Computed values

We ran GGA-PBEsol on Na$_5$Si(PO$_4$)$_3$ (No. 161) and found that its net magnetic moment is 0.0 μB/atom.